First-principles data

Ba2Zn3Ga2 [C2/m] by DFT-r2SCAN -> resistivity times mean free path along worst axis 66.7 ×10⁻¹⁶ Ω m², spin polarisation of current 3 %